Computed values

SnGe₇Si₂ (R3m, rhombohedral) by PET-OMat-S (machine-learned potential) => bulk modulus K 57 GPa
Mn2AlP (P21) by PET-OMat-S (machine-learned potential) => bulk modulus K 128 GPa
CaPt₂ (Fd3̄m, cubic), on the lattice of CaAl2 by GGA-PBEsol => bulk modulus K 73 GPa
CsLiO (P6₃/mmc, hexagonal) by optB88-vdW => bulk modulus K 43 GPa
B₄P₂AsSb (R3m, rhombohedral) by GFN1-xTB (tight binding) => bulk modulus K 149 GPa
Pb₂HfTiO₆ (Fm3̄m, cubic) by GGA-PBE => bulk modulus K 170 GPa
TaWCN (Pmm2) by GGA-PBEsol => bulk modulus K 384 GPa
Na₆PBi (P6̄m2, hexagonal) by SevenNet-0 (machine-learned potential) => bulk modulus K 18 GPa
In₂SbP (P4̄m2, tetragonal) by revPBE => bulk modulus K 42 GPa
Cd₂V₂O₇ (Fd3̄m, cubic) by GGA-PBEsol => bulk modulus K 189 GPa
Al₂SeS (R3m, rhombohedral) by SevenNet-0+D3(BJ) (machine-learned potential) => bulk modulus K 20 GPa
Mg₂Zn₃S₄Se (R3m, rhombohedral) by PET-OMat-S (machine-learned potential) => bulk modulus K 59 GPa